First-principles data

With r2SCAN on HSE06 geometries, we obtain for a Co_i center in 4H-silicon carbide (4H polytype, charge +1, spin 1, about C3v symmetry, nucleus: C with 4 Si at 1.88 to 1.90 Å, 5.01 Å from the atom with the most spin, mean of 6 alike) (remark: in a test radical the isotropic part was over 25% off the all-electron value) an isotropic ¹³C hyperfine coupling a of 1.83 MHz and an axial ¹³C hyperfine coupling b (A∥ = a + 2b) of 0.22 MHz.

Calculations on a N_i center in cubic diamond (carbon) (charge 0, spin 1/2, about C2v symmetry, nucleus: C with 4 C at 1.50 to 1.55 Å, 3.54 Å from the atom with the most spin, mean of 4 alike) with PBEsol on HSE06 geometries yield an isotropic ¹³C hyperfine coupling a of 10.4 MHz, an axial ¹³C hyperfine coupling b (A∥ = a + 2b) of 1.21 MHz and a net spin on the atom (in its Voronoi cell) of 0.009 electrons.